Calculated properties

* (10-11)-oriented rhombohedral Pd2Ni3 surface in R-3m, 6.8 Å film: DFT-PBEsol computed bandgap 0.00 eV
* Li5PbNb2O8 in P2, close pair: DFT-HSE06 computed E_LUMO − E_HOMO 0.000 eV, largest local spin magnetic moment μ_spin 0.000 μB